Computed values

Formula  Symmetry  System  Theory  Remark  Result
Ti2Ru2AsP  P-6  -  PBEsol  -  DOS within ~0.4 eV of E_F 0.686 states/eV per atom
tantalum iron sulfide Ta3FeS6  #182  -1.5% uniaxial strain along [0001]  r2SCAN  -  DOS within ~0.4 eV of E_F 0.228 states/eV per atom; spin polarization ratio near the Fermi energy 20.30 %; largest single-site spin moment (m_max) 0.815 μB
Ir5Sn7  I4mm  -  r2SCAN  doubtful  DOS within ~0.4 eV of E_F 0.308 states/eV per atom
spinel FeIn2S4  -  spins ferromagnetic  PBE  -  DOS within ~0.4 eV of E_F 0.364 states/eV per atom; spin polarization ratio near the Fermi energy -92.83 %; largest single-site spin moment (m_max) 3.186 μB
LiFe6Ge3Si  #160  -1.2% uniaxial strain along [0001]  PBE  -  DOS within ~0.4 eV of E_F 0.757 states/eV per atom; spin polarization ratio near the Fermi energy -50.71 %; largest single-site spin moment (m_max) 1.629 μB; E_strain 0.976 meV/atom; axial stress under uniaxial loading (tensile positive) -2.329 GPa
vanadium tungsten nitride VW2N3  #155  R32 order with 58% unlike pairs  PBE  -  DOS within ~0.4 eV of E_F 0.484 states/eV per atom
monoclinic Ag2Te  -  +1.5% biaxial strain in the (001) plane, other dimensions held  PBEsol  -  DOS within ~0.4 eV of E_F 0.147 states/eV per atom; E_strain 4.506 meV/atom; mean in-plane normal stress in the tension-positive convention 2.117 GPa
Ag3Bi2AsSe6  P-3m1  -  r2SCAN  doubtful  DOS within ~0.4 eV of E_F 0.061 states/eV per atom
CaLaAuSi3  Amm2  -  PBE  doubtful  DOS within ~0.4 eV of E_F 0.404 states/eV per atom
Ti-W-Al compound Ti3W9Al4  #5  -  PBE  -  DOS within ~0.4 eV of E_F 0.724 states/eV per atom
Sn3Si4C3Ge4  #160  at 6 GPa  r2SCAN  -  DOS within ~0.4 eV of E_F 0.274 states/eV per atom
Zr-Co compound Zr7Co6  #166  on the lattice of Nb7Co6  r2SCAN  -  DOS within ~0.4 eV of E_F 0.815 states/eV per atom
lead germanide Pb3Ge13  #156  -  LAK  -  DOS within ~0.4 eV of E_F 0.127 states/eV per atom
hafnium zirconium nitride Hf5ZrN6  #187  -1% biaxial strain in the (0001) plane  rev-vdW-DF2  -  DOS within ~0.4 eV of E_F 0.261 states/eV per atom
AuInSn  Amm2  +1% uniaxial strain along [001]  LDA  -  DOS within ~0.4 eV of E_F 0.392 states/eV per atom
TiPd4Te6Se4  #156  -  LDA  -  DOS within ~0.4 eV of E_F 0.508 states/eV per atom